fluorine-passivated α-Al2O3(0001) with 10.2 fluorine atoms per nm², reaction Al* + 3 F* + PMe3(g) → Al vacancy + AlF3(PMe3)(g) at a top Al atom (originally bonded to 3 F and 3 O), in a rebuilt form of the surface, 1.37 nm² cell / HSE06-D3(BJ)//r2SCAN+rVV10 (remark: not checked against measurements; the starting site has a lower form; the surface has many rebuilt forms, and lower ones may exist) / overall reaction energy per atom removed: 2.87 eV
β-ZrF4(100), reaction Zr* + 4 F* + 3 Si(CH3)3(OCH3)(g) → Zr vacancy + ZrF(OCH3)3(g) + 3 SiF(CH3)3(g) at a top Zr atom (originally bonded to 6 F), 1.54 nm² cell / RPBE//r2SCAN+rVV10 (remark: r2SCAN+rVV10 missed its lab check on which materials etch) / overall reaction energy per atom removed: 0.30 eV
α-AlF3(01-12) with one extra AlF3 formula unit, reaction Al* + 3 F* + HI(g) → AlF2I(g) + HF(g) at the added Al atom (originally bonded to 5 F), 1.92 nm² cell / r2SCAN+rVV10 (remark: this method missed its lab check on which materials etch) / overall reaction energy per atom removed: 3.83 eV
a-HfO2 with 6.7 F/nm², reaction Hf* + 4 F* + 3 Hacac(g) → Hf vacancy + HfF(acac)3(g) + 3 HF(g) at a top Hf atom (originally bonded to 5 F and 1 O), 1.19 nm² cell / ωB97M-V//r2SCAN+rVV10 (remark: r2SCAN+rVV10 missed its lab check on which materials etch; one patch of a glass that a learned potential made; the surface is metastable, as it has a lower form) / overall reaction energy per atom removed: 3.93 eV
AlOF (amorphous), reaction Al* + 3 F* + 3 Si(CH3)3(OCH3)(g) → Al vacancy + Al(OCH3)3(g) + 3 SiF(CH3)3(g) at a top Al atom (originally bonded to 4 F and 2 O), in a rebuilt form of the surface, 1.39 nm² cell / RPBE//r2SCAN+rVV10 (remark: r2SCAN+rVV10 missed its lab check on which materials etch; one site of one small amorphous model) / overall reaction energy per atom removed: 2.86 eV
ZrF4 (amorphous), reaction Zr* + 4 F* + 2 Sn(acac)2(g) → Zr vacancy + ZrF2(acac)2(g) + 2 SnF(acac)(g) at a top Zr atom (originally bonded to 6 F), 1.39 nm² cell / rev-vdW-DF2//r2SCAN+rVV10 (remark: r2SCAN+rVV10 missed its lab check on which materials etch; one site of one small amorphous model) / overall reaction energy per atom removed: 1.63 eV
HfF4(100) with one added HfF4 unit, reaction Hf* + 4 F* + Sn(acac)2(g) → HfF3(acac)(g) + SnF(acac)(g) at the added Hf atom (originally bonded to 6 F), 1.52 nm² cell / r2SCAN+rVV10 (remark: this method missed its lab check on which materials etch) / overall reaction energy per atom removed: 1.59 eV
wurtzite-type ZnO(10-10), clean surface, reaction Zn* + 2 HCl(g) + 2 PMe3(g) → Zn vacancy holding 2 H + ZnCl2(PMe3)2(g) at a top Zn atom (originally bonded to 3 O), 1.34 nm² cell / HSE06-D3(BJ)//r2SCAN+rVV10 (remark: not checked against measurements) / overall reaction energy per atom removed: -3.36 eV